Calculations on Pt4Ge3Sb2Te3 [P1] with r2SCAN+rVV10 yield a theoretical band gap of 0.10 eV.

Calculations on Si7C [P-43m] with r2SCAN yield a volume of 17.3 Å³ per atom.

With r2SCAN, we obtain for RhPt [R-3m] a volume of 14.5 Å³ per atom.

Calculations on Pb2Tl2O3 [P2_1/c] with r2SCAN yield an energy of formation of -0.92 eV per atom.

With r2SCAN, we obtain for BeCr2Si3 [P3_112] a volume of 11.2 Å³ per atom.

With r2SCAN+rVV10, we obtain for InSbSe [P3m1] a volume of 31.5 Å³ per atom.

With r2SCAN, we obtain for Ga4CoN5 [P3m1] an energy of formation of -0.43 eV per atom.

With r2SCAN+rVV10, we obtain for In2PdIr [P4/mmm] an energy above competing phases of 40 meV/atom, a cohesive energy of 4.69 eV/atom and a states at Fermi level of 0.38 per eV per atom.

With HSE06, we obtain for Ga2SiO5 [P-1] a theoretical least direct gap of 5.68 eV and a theoretical band gap with spin-orbit coupling of 5.62 eV.

With r2SCAN, we obtain for BeSiB2O6 [Fdd2] an energy of formation of -2.64 eV per atom.

With r2SCAN, we obtain for Sn2Au2Sr [P4/nmm] a volume of 25.2 Å³ per atom.

Calculations on RhSiSe [Pbca] with r2SCAN+rVV10 yield a volume of 16.9 Å³ per atom.